{"compound": "Cu4Ni4Rh", "space_group": "#139", "method": "r2SCAN", "lattice constant a [Å]": 7.553, "lattice constant c [Å]": 3.580, "density [g/cm³]": 9.624, "mean distance to the nearest neighbour [Å]": 2.505, "shortest distance between two atoms [Å]": 2.487}
{"compound": "SrRhZn", "space_group": "P4/nmm", "method": "r2SCAN+rVV10+SOC", "volume [Å³/atom]": 23}
{"compound": "TaW3S7Se", "space_group": "Cm", "system": "Sb substituting for S (site 2 of 7), 1 in 14", "method": "SG4", "density of states within about 0.4 eV of the Fermi level [states/eV per atom]": 0.409}
{"compound": "ScPd6Sn2", "space_group": "P-62m", "method": "HSE06", "density of states within about 0.4 eV of the Fermi level [states/eV per atom]": 0.235}
{"compound": "CdHgMg4S4Se2", "space_group": "#6", "method": "PET-OMAD-S (machine-learned potential)", "shear modulus (Hill average) [GPa]": 15.69, "Young's modulus (Hill average) [GPa]": 42.84, "highest zone-centre vibration of the computed cell [cm⁻¹]": 333.8, "energy of mixing from HgMg2S2Se and CdMg2S2Se in the R3m structure [meV/atom]": 0.353, "Poisson's ratio (Hill average)": 0.365, "longitudinal speed of sound in a polycrystal [km/s]": 4.330}
{"compound": "GeSiSn3", "space_group": "#44", "method": "N12", "remark": "doubtful: it includes the strain energy of another functional's geometry", "energy of mixing from Sn3Si2 and Sn3Ge2 in the Imm2 structure [meV/atom]": 6.254}
{"compound": "MgPb3S2SeTe", "space_group": "#107", "method": "PET-OMat-S (machine-learned potential)", "highest zone-centre vibration of the computed cell [cm⁻¹]": 304.4}
{"compound": "CdO2Zn", "space_group": "#122", "system": "neutral zinc monovacancy (VZn), 32 atoms per supercell, pure elements as reference", "method": "PBEsol+D3(BJ)", "remark": "doubtful: it includes the strain energy of another functional's geometry", "formation energy [eV]": 6.3}
{"compound": "Co4CuNi", "space_group": "#174", "system": "palladium substitutional on copper (PdCu), on 1 of 6 sublattice sites", "method": "PBEsol", "density of states within about 0.4 eV of the Fermi level [states/eV per atom]": 1.020, "spin polarisation near the Fermi level [%]": -65.99, "largest spin moment on one atom [μB]": 1.703}
{"compound": "Al3Cu2", "space_group": "#164", "system": "niobium substitutional on aluminum (NbAl) (11-fold site), on 1 of 18 sublattice sites", "method": "LDA", "remark": "doubtful: it includes the strain energy of another functional's geometry", "substitution energy [eV]": 0.9}
{"compound": "Cs2Pb2STe2", "space_group": "#12", "system": "(010) surface, 7.9 Å thick film", "method": "HSE06", "ionization potential [eV]": 4.4}
{"compound": "CGe3Si3Sn", "space_group": "#25", "system": "phosphorus substitutional on carbon (PC), on 1 of 4 sublattice sites", "method": "LDA", "density of states within about 0.4 eV of the Fermi level [states/eV per atom]": 0.139}
{"compound": "CaHfO3", "space_group": "#148", "method": "r2SCAN", "volume [Å³/atom]": 13}
{"compound": "MnO6PbPo", "space_group": "#149", "system": "neutral native lead interstitial (Pb_i), 27-atom supercell", "method": "sX-LDA", "remark": "doubtful", "calculated widest gap near the Fermi level [eV]": 0.204}
{"compound": "BaCaN2Zn", "space_group": "#107", "method": "r2SCAN+SOC", "volume [Å³/atom]": 20}
{"compound": "HgSeTeZn", "space_group": "#160", "system": "neutral mercury monovacancy (VHg) (next to 3 Se and 1 Te), 32 atoms per supercell, pure elements as reference", "method": "MACE-MPA-0 (machine-learned potential)", "formation energy [eV]": 0.8}